We ran rev-vdW-DF2//r2SCAN+rVV10 on the etch step (*O)SiF3 + HCl(g) + NH3(g) → *OH + NH3(g) + SiClF3(g) (HCl breaking the last Si-O back bond, with NH3 as the proton's relay; once the site has reacted with 1 HF) on OH-terminated α-quartz SiO$_2$(0001) (geminal silanols, 9.7 OH/nm²) (A$_{cell}$ = 1.44 nm²) (remark: r2SCAN+rVV10 missed its lab check on barriers; a barrierless path may exist; a higher saddle may lie on the way; the saddle covers only a later part of the step) and found that its energy of the transition state with respect to the infinitely separated reactants is 0.24 eV.

We ran rev-vdW-DF2//r2SCAN+rVV10 on the ligand transfer F* + SiCl3(CH3) → Cl* + SiFCl2(CH3), which hands Cl to a top In atom (originally bonded to 3 O and 3 F) on bixbyite-structure In$_2$O$_3$(111) fluorinated to 3.4 F per nm² (1.78 nm² slab cell) (remark: r2SCAN+rVV10 missed its lab check on barriers) and found that its E$_{TS}$ − E$_{separated}$ reactants is 0.49 eV and its E$_{TS}$ − E$_{products}$(ads) is 1.77 eV.

We ran r2SCAN+rVV10 on the reaction Si-O + H2 → Si-H + H-O of one molecule with one Si-O bond in a-MgSiO$_3$ (for cleavage of one 1.62 Å bond chosen for its low final-state energy, with attack on Si bound to 4 O and the leaving O bridging 1 Si and 2 Mg at 91° and 170° to the cleaved bond) (remark: barely checked against measurements; a learned potential made the glass; other bonds change too; probably about 0.2 eV too low, to judge by coupled cluster on molecules; the search is unsure in glasses with a metal) and found that its TS energy (relative to the isolated molecule and bare glass) is 2.56 eV.

We ran PBE0-D3(BJ) on r2SCAN+rVV10 geometries on the reaction S-S + H2 → S-H + H-S of one molecule with one S-S bond in a-GeS$_2$ (averaged over 2 representative bonds) (remark: barely checked against measurements; a learned potential made the glass; probably about 0.2 eV too low, to judge by coupled cluster on molecules; many such bonds gave no path; at some sites it includes a lasting rearrangement of the glass) and found that its TS energy (relative to the isolated molecule and bare glass) is 2.16 eV.

When the reaction Al-O + H2O → Al-OH + H-O of one molecule with one Al-O bond in amorphous LaAlO3 (mean over 3 typical bonds) is calculated with r2SCAN on r2SCAN+rVV10 geometries (remark: barely checked against measurements; a learned potential made the glass; probably about 0.2 eV too low, to judge by coupled cluster on molecules; the search is unsure in glasses with a metal; many such bonds gave no path; at some sites the attacked bond doesn't fully break), the TS energy (relative to the isolated molecule and bare glass) is 1.33 eV.

When the reaction B-N + HCl → B-Cl + H-N of one molecule with one B-N bond in a-BN with sp² hybridization (bond selected as typical, B–N distance 1.44 Å, first shell of 3 N for the attacked B and 3 B for the leaving N, B–N–B angles involving the bond 110°, 119°) is calculated with PBE0-D3(BJ) on r2SCAN+rVV10 geometries (remark: barely checked against measurements; the glass is a bond-switching model; probably about 0.2 eV too low, to judge by coupled cluster on molecules; the highest of 2 saddles; a higher saddle may lie on the way), the TS energy (relative to the isolated molecule and bare glass) is 2.10 eV and the E$_a$ (from the molecule's lowest state next to the bond) is 1.84 eV.

We ran r2SCAN+rVV10 on the reaction Si-O + H2S → Si-SH + H-O of one molecule with one Si-O bond in Si$_{36}$F$_8$O$_{68}$ model of FSG (SiOF) containing 7 atom % F (cleavage of one 1.62 Å bond selected for a low-lying TS, attacked Si coordinated to 1 F and 3 O, departing O to 2 Si, bond angle 122° at that O) (remark: barely checked against measurements; the glass is a bond-switching model; probably about 0.2 eV too low, to judge by coupled cluster on molecules) and found that its TS energy (relative to the isolated molecule and bare glass) is 1.33 eV and its E$_a$ (from the molecule's lowest state next to the bond) is 1.37 eV.

When the reaction Si-O + HBr → Si-Br + H-O of one molecule with one Si-O bond in amorphous SiO2 with one OH group to six Si (modelled as Si36O75H6) (at one 1.59 Å bond picked as typical, with the attacked Si bonded to 4 O, and the leaving O to 2 Si at an angle of 172° to the bond) is calculated with r2SCAN+rVV10 (remark: barely checked against measurements; the glass is a bond-switching model; probably about 0.2 eV too low, to judge by coupled cluster on molecules; the attacked bond doesn't fully break), the TS energy (relative to the isolated molecule and bare glass) is 1.57 eV and the E$_a$ (from the molecule's lowest state next to the bond) is 1.11 eV.

We ran rev-vdW-DF2 on r2SCAN+rVV10 geometries on the reaction Si-CH3 + CH3OH → Si-OCH3 + CH4 of one molecule with one Si-CH3 bond in Si$_{22}$C$_{22}$O$_{33}$H$_{66}$ model of organosilicate glass (SiCOH) with a methyl-to-silicon ratio of 1 (at a typical Si–C linkage of 1.84 Å, target Si bonded to 3 O and 1 C, leaving C to 3 H and 1 Si, with Si–C–X angles of 110°, 111° and 113°) (remark: barely checked against measurements; the glass is a bond-switching model; probably about 0.2 eV too low, to judge by coupled cluster on molecules) and found that its TS energy (relative to the isolated molecule and bare glass) is 1.91 eV and its E$_a$ (from the molecule's lowest state next to the bond) is 2.04 eV.

When the reaction Si-N + HBr → Si-Br + H-N of one molecule with one Si-N bond in a-Si$_4$O$_5$N$_2$ (single representative site, d(Si–N) = 1.73 Å, attacked Si coordination: 2 O + 2 N, leaving N coordination: 3 Si, ∠Si–N–Si = 107° and 129° to the breaking bond) is calculated with r2SCAN+rVV10 (remark: barely checked against measurements; a learned potential made the glass; probably about 0.2 eV too low, to judge by coupled cluster on molecules; the highest of 2 saddles; the attacked bond doesn't fully break), the TS energy (relative to the isolated molecule and bare glass) is 1.58 eV and the E$_a$ (from the molecule's lowest state next to the bond) is 2.01 eV.

We ran r2SCAN on r2SCAN+rVV10 geometries on the reaction Si-H + HBr → Si-Br + H2 of one molecule with one Si-H bond in hydrogenated amorphous silicon carbonitride (SiCN:H) with 21% H (modelled as Si46N32C26H28) (at one 1.49 Å bond picked as typical, with the attacked Si bonded to 1 H, 1 N and 2 C, and the leaving H to 1 Si) (remark: barely checked against measurements; the glass is a bond-switching model; this glass's gap and easiest reactions may be those of defects; probably about 0.2 eV too low, to judge by coupled cluster on molecules) and found that its TS energy (relative to the isolated molecule and bare glass) is 2.10 eV and its E$_a$ (from the molecule's lowest state next to the bond) is 0.38 eV.

We ran PBE0-D3(BJ) on r2SCAN+rVV10 geometries on the reaction B-O + HBr → B-Br + H-O of one molecule with one B-O bond in borophosphosilicate glass with a 3:2:14 molar ratio of boron to phosphorus to silicon (model composition Si$_{28}$B$_6$P$_4$O$_{75}$) (averaged over 3 representative bonds) (remark: barely checked against measurements; the glass is a bond-switching model; probably about 0.2 eV too low, to judge by coupled cluster on molecules; at some sites the attacked bond doesn't fully break; at some sites a higher saddle may lie on the way) and found that its TS energy (relative to the isolated molecule and bare glass) is 1.50 eV and its E$_a$ (from the molecule's lowest state next to the bond) is 1.47 eV.

We ran r2SCAN+rVV10 on the reaction Si-N + CH3OH → Si-OCH3 + H-N of one molecule with one Si-N bond in amorphous SiOCN containing 11 atomic percent hydrogen (modeled as Si$_{40}$O$_{40}$N$_{18}$C$_{10}$H$_{14}$) (at a single typical bond 1.78 Å long, where the attacked Si has 1 Si–O, 2 Si–N and 1 Si–C bonds and the leaving N has 3 N–Si bonds, the reacting one at 109° and 126° to the others) (remark: barely checked against measurements; the glass is a bond-switching model; probably about 0.2 eV too low, to judge by coupled cluster on molecules; the attacked bond doesn't fully break; a higher saddle may lie on the way) and found that its TS energy (relative to the isolated molecule and bare glass) is 2.09 eV and its E$_a$ (from the molecule's lowest state next to the bond) is 2.33 eV.

When the reaction Si-O + H2S → Si-SH + H-O of one molecule with one Si-O bond in a-HfSiO$_4$ (reacting bond 1.61 Å long, chosen for low transition-state and product energies, attacked atom Si bonded to 4 O, leaving atom O bonded to 1 Si and 1 Hf, angle 137° to the bond) is calculated with r2SCAN on r2SCAN+rVV10 geometries (remark: barely checked against measurements; a learned potential made the glass; other bonds change too; probably about 0.2 eV too low, to judge by coupled cluster on molecules; the search is unsure in glasses with a metal; the highest of 2 saddles; the attacked bond doesn't fully break; a higher saddle may lie on the way), the TS energy (relative to the isolated molecule and bare glass) is 0.48 eV.

When the reaction Ge-Se + HF → Ge-F + H-Se of one molecule with one Ge-Se bond in a-GeSe (scission of a representative 2.4 Å bond, with 4 Se around the attacked germanium and 2 Ge subtending 98° at the leaving selenium) is calculated with rev-vdW-DF2 on r2SCAN+rVV10 geometries (remark: barely checked against measurements; a learned potential made the glass; probably about 0.2 eV too low, to judge by coupled cluster on molecules; the highest of 2 saddles), the TS energy (relative to the isolated molecule and bare glass) is 1.05 eV and the E$_a$ (from the molecule's lowest state next to the bond) is 1.17 eV.

When the reaction Si-O + HBr → Si-Br + H-O of one molecule with one Si-O bond in H-free amorphous silicon oxycarbide with 9 at.% C (Si$_{42}$C$_{10}$O$_{64}$ model) (single typical site: bond length 1.66 Å, Si under attack with 3 O and 1 C neighbors, departing O with 2 Si neighbors and a bond angle of 129°) is calculated with r2SCAN+rVV10 (remark: barely checked against measurements; the glass is a bond-switching model; probably about 0.2 eV too low, to judge by coupled cluster on molecules; the attacked bond doesn't fully break), the TS energy (relative to the isolated molecule and bare glass) is 1.70 eV and the E$_a$ (from the molecule's lowest state next to the bond) is 2.10 eV.